Computed values

the bcc Mo(110) / 1 atomic plane of rock-salt TiN(001) / bcc Mo(110) junction (listed from the bottom up, matched at 7:5:7 surface cells, strained by up to 2.6%, each crystal's close-packed rows turned from the last one's by 9° then 9°) was studied in RPBE (remark: the same calculation in r2SCAN missed its lab check; an idealized interface; a layer is distorted or partly rebuilt), where its W_ad between the TiN and the upper Mo equals 2.36 J/m2.

Within binary-encounter-Bethe (BEB) theory on Hartree-Fock orbitals with an ωB97M-V threshold, gaseous Ru(C2H4) (name: (ethylene)ruthenium) (remark: not checked against measurements; Hartree-Fock's electronic state may differ from DFT's) is found to have a maximum total EI cross section of 12.9 Å² and an electron kinetic energy at the ionisation cross-section peak (E_peak) of 68 eV.

Within r2SCAN+rVV10 with HSE06 band edges, H replacing Sb (H_Sb) in AlSb (space group F-43m, cubic) is found to have a most positive thermodynamically stable charge state of 2 e and a lowest stable net charge of -2 e.

One Cl atom captured by the Al monovacancy in CuAl2 (space group I4/mcm, tetragonal) (Cl next to 4 Al and 2 Cu, including the vacancy's formation, Cl taken from HCl with release of H2, removed Al referred to the pure element) was studied in PBEsol on rescaled r2SCAN geometries (remark: not checked against measurements), where its solution energy E_sol excluding zero-point energy equals 2.02 eV and its dissolution energy with r2SCAN zero-point correction equals 2.01 eV.